{"formula": "HfSbTe4", "sg": "C2, #5", "xc": "r2SCAN+D3(BJ)", "ρ [g/cc]": 6.988, "average nearest-neighbor distance [Å]": 2.902, "a [Å]": 14.22, "cell length b [Å]": 8.204, "c lattice constant [Å]": 14.95, "lattice parameter β (conventional cell) [degrees]": 117.9}
{"formula": "LaCr7O12", "sg": "Im-3, #204", "xc": "GGA-PBEsol", "ρ [g/cc]": 5.809, "average nearest-neighbor distance [Å]": 1.975, "a [Å]": 7.351, "average distance from the Cr site to its first coordination shell [Å]": 1.949}
{"formula": "Fe5CoPd6", "sg": "Immm, #71", "xc": "r²SCAN", "ρ [g/cc]": 9.928, "average nearest-neighbor distance [Å]": 2.656, "a [Å]": 3.800, "cell length b [Å]": 7.474, "c lattice constant [Å]": 11.50, "average distance from the Pd site to its 12 nearest neighbors [Å]": 2.680}
{"formula": "MgBeZn2Se4", "sg": "Ama2, #40", "xc": "HSE06", "ρ [g/cc]": 4.493, "average nearest-neighbor distance [Å]": 2.341, "a [Å]": 7.927, "cell length b [Å]": 7.933, "c lattice constant [Å]": 11.28}
{"formula": "Ca2NiCd3Ga4", "sg": "P-4m2, #115", "xc": "r²SCAN", "ρ [g/cc]": 6.010, "average nearest-neighbor distance [Å]": 2.747, "a [Å]": 4.221, "c lattice constant [Å]": 11.71, "average distance from the Cd site to its first coordination shell [Å]": 2.677}
{"formula": "Cu", "xc": "GGA-PBEsol", "ρ [g/cc]": 9.295, "average nearest-neighbor distance [Å]": 2.523, "a [Å]": 3.568, "average distance from the Cu site to its 12 nearest neighbors [Å]": 2.523, "measured": "density 8.94 g/cm³ (ccp, 293 K), a = 3.61 Å (cubic)"}
{"formula": "AlMo2Mn", "sg": "F-43m", "xc": "GGA-PBEsol", "remark": "not the ground state", "ρ [g/cc]": 8.113, "average nearest-neighbor distance [Å]": 2.630, "a [Å]": 6.075, "average distance from the Al site to its 8 nearest neighbors [Å]": 2.630}
{"formula": "Nb4Cu3", "sg": "I4/mmm, #139", "xc": "r²SCAN", "ρ [g/cc]": 8.688, "average nearest-neighbor distance [Å]": 2.683, "a [Å]": 2.760, "c lattice constant [Å]": 28.21, "average distance from the Nb site to its first coordination shell [Å]": 2.963}
{"formula": "Fe2Ga2Se5", "sg": "P-3m1, #164", "xc": "r2SCAN+rVV10", "remark": "not the ground state", "ρ [g/cc]": 5.431, "average nearest-neighbor distance [Å]": 2.446, "a [Å]": 3.795, "c lattice constant [Å]": 15.84, "average distance from the Se site to its first coordination shell [Å]": 2.537}
{"formula": "CoGeF4", "sg": "C2/c, #15", "xc": "GGA-PBEsol", "ρ [g/cc]": 4.559, "average nearest-neighbor distance [Å]": 2.030, "a [Å]": 7.017, "cell length b [Å]": 10.89, "c lattice constant [Å]": 5.106, "lattice parameter β (conventional cell) [degrees]": 129.2}
{"formula": "CdHgZn2Te4", "sg": "Aem2, #39", "case": "ordered Cm structure with 62% unlike-atom pairs", "xc": "HSE06", "ρ [g/cc]": 6.190, "average nearest-neighbor distance [Å]": 2.705, "a [Å]": 8.991, "cell length b [Å]": 8.986, "c lattice constant [Å]": 12.67}
{"formula": "VSnTaS6", "sg": "Cm, #8", "xc": "r2SCAN+D3(BJ)", "ρ [g/cc]": 4.860, "average nearest-neighbor distance [Å]": 2.427, "a [Å]": 13.25, "cell length b [Å]": 3.479, "c lattice constant [Å]": 8.317, "lattice parameter β (conventional cell) [degrees]": 104.6}
{"formula": "V5AlC2", "sg": "P-6m2, #187", "xc": "r²SCAN", "ρ [g/cc]": 5.407, "average nearest-neighbor distance [Å]": 2.191, "a [Å]": 2.850, "c lattice constant [Å]": 13.35, "average distance from the V site to its first coordination shell [Å]": 2.407}
{"formula": "Pd2AuIn", "sg": "P4/mmm, #123", "xc": "r²SCAN", "ρ [g/cc]": 13.05, "average nearest-neighbor distance [Å]": 2.839, "a [Å]": 4.149, "c lattice constant [Å]": 3.878, "average distance from the Pd site to its 12 nearest neighbors [Å]": 2.871}
{"formula": "Sr2AgBi", "sg": "Fm-3m, #225", "xc": "r²SCAN", "ρ [g/cc]": 6.302, "average nearest-neighbor distance [Å]": 3.479, "a [Å]": 8.035, "shortest distance between bismuth and a neighbouring atom [Å]": 3.479}
{"formula": "CeCoNiAs2", "sg": "P4/nmm", "xc": "r²SCAN", "ρ [g/cc]": 8.485, "average nearest-neighbor distance [Å]": 2.498, "a [Å]": 4.171, "c lattice constant [Å]": 9.169, "average distance from the Ce site to its 18 nearest neighbors [Å]": 3.167}